Formula & Case & Method & Remark & Result \\
\hline
nitrided SiO2 on the polar faces of 4H-SiC & O atom (bonded to 2 Si at 1.61 to 1.63 Å with an angle of 171°; 2.7 Å from the defect's centre; 1.4 Å into the amorphous SiO2 from the interface at the C face (000-1) of 4H-SiC) at a C dangling bond (backed by three Si) with added F (charge 0; 0.2 Å into the 4H-SiC from the interface at the C face (000-1) of 4H-SiC) in a stack & PBEsol ΔSCF on HSE06 geometries & atoms' shifts narrowly missed their lab check; one small model of the interface & core-level O 1s binding-energy shift (relative to the same atom without the defect) -0.18 eV; initial-state part of the O 1s shift (relative to the same atom without the defect) -0.22 eV; final-state (screening) part of the O 1s shift (relative to the same atom without the defect) 0.04 eV \\
ferroelectric o-phase (Pca21) Hf₀.₅Zr₀.₅O₂ (001) layer between two grounded Mo (110) contacts & film thickness 8 cation layers, ordered cations, bcc Mo constrained to the film's in-plane lattice, abrupt junctions, one domain, P vs. cubic fluorite, top interface fully La-substituted in its last cation plane and deficient by 1/2 O per cation of that plane, P towards the substituted interface & RPBE on r2SCAN+rVV10 geometries & not checked against measurements & shift of the top interface's electron barrier from the stoichiometric interface's 0.03 eV \\
clean C54-TiSi₂(001) slab & surface Si atom (bonded to Si and 4 Ti, and to Ga of the adsorbate; level with the adsorbate-free surface's top heavy atom) beside reacted GaCl3 (split into Ga (on Si) and 3 × Cl (on Ti)), θ = 0.64 nm⁻² & PBEsol ΔSCF on r2SCAN+rVV10 geometries & its lab check passed, but had no case like this; the thin slab distorts; the surface is metastable, as it has a lower form; other products may be lower & core-level Si 2p3/2 binding energy (from the Fermi level, calibrated to one measured line) 99.31 eV; core-level Si 2p3/2 binding-energy shift (relative to the substrate's own line) 0.15 eV \\
the reaction CH3OH* → CH3* + OH* on Ru(0001) precovered with 5.9 CO per nm² & 1.02 nm² cell & rev-vdW-DF2 & this method missed its lab check on clean surfaces' barriers & activation barrier from the adsorbed reactant 1.78 eV; reverse activation barrier from the separately adsorbed products 2.53 eV; energy of the transition state relative to the gas-phase reactant 0.72 eV; energy of the transition state less that on the clean surface, both relative to the gas -0.20 eV \\
gaseous InCl3(PMe3) & name: trichloro(trimethylphosphine)indium & binary-encounter-Bethe (BEB) theory on G0W0 levels//ωB97X-D3(BJ) & not checked against measurements & electron energy at the peak of the ionization cross section 70 eV \\
the gas-phase oxidative addition Rh(CH2CHCH2)(CO)2 + CH4 → RhH(CH2CHCH2)(CH3)(CO)2 & - & ωB97X-D3(BJ) & a species has a lower, rearranged form & reaction entropy at 298 K and 1 bar -145.6 J/(mol K); zero-point contribution to the reaction enthalpy 4.6 kJ/mol \\
clean germanium (100) surface with p(2×2) dimer buckling & band of the Mo-O stretch of O bonded to Mo (one mode per cell) at the reacting site before the step MoO2Cl* → MoO2* + Cl* (earlier: MoO2Cl2 dissociates at its bond to Cl), lateral cell size 1.3 nm² & r2SCAN+rVV10 & - & mean length of the stretching bonds 1.680 Å; Cartesian force constant between the bond's two atoms (along the bond) 48.1 eV/Å² \\
SiH₃CH₃* → CH₃* + SiH₃* on I-precovered, Si-terminated TaSi₂(10-12) (6.5 I/nm²) & simulation cell of 1.53 nm² in the surface plane & optB88-vdW//rev-vdW-DF2 & not checked against measurements; the surface itself rearranges; an adsorbed state may be short-lived; the layer rearranges into a higher form than its reference, and a lower one may exist; the search may have missed a lower arrangement of the layer & reaction energy (each species adsorbed separately) 1.71 eV \\
bare (111)-oriented gold surface & ordered monolayer of the phosphonic acid C6H2F5O3P (R-PO(OH)2 → RPO3H* + ½ H2, R = pentafluorophenyl), Γ = 3.92 molecules nm⁻², 2/cell & optB88-vdW on rev-vdW-DF2 geometries & not checked against measurements; noisy by about 0.05 eV; without the herringbone reconstruction & work function of the uncoated surface 5.51 eV \\
GaP & (Si_Ga + N_P) complex, charge 0, spin 1/2, about Cs symmetry, nucleus: Ga with 1 N at 2.14 Å and 3 P at 2.39 to 2.40 Å, 3.32 Å from the atom with the most spin, mean of 2 alike & HSE06 & probably depends on the cell's size; the isotropic part lacks core polarization & principal ⁶⁹Ga hyperfine value (smallest in size) 504 MHz; principal ⁶⁹Ga hyperfine value (middle in size) 505 MHz; principal ⁶⁹Ga hyperfine value (largest in size) 536 MHz \\
reaction Rh(EtCp)(cod)* → Rh(EtCp)* + cod* on Rh(111) precovered with 1.3 (EtCp) per nm² & 1.57 nm² cell, cod: 1,5-cyclooctadiene & r2SCAN+rVV10//rev-vdW-DF2 & the same calculation in rev-vdW-DF2 missed its lab check on clean surfaces' barriers; DFT didn't follow the whole path; the slab's lower magnetic state isn't used; the clean surface's value is doubtful & energy of the transition state less that on the clean surface, both relative to the gas 0.36 eV \\
m-HfO₂ & (W_Hf + Ca_Hf) complex, charge -1, spin 1/2, about C1 symmetry, nucleus: Ca with 7 O at 2.20 to 2.41 Å, part of the defect, 3.28 Å from the atom with the most spin & r2SCAN on HSE06 geometries & - & quadrupole coupling eQVzz/h of ⁴³Ca -1.90 MHz; net spin on the atom (in its Voronoi cell) 0.001 electrons \\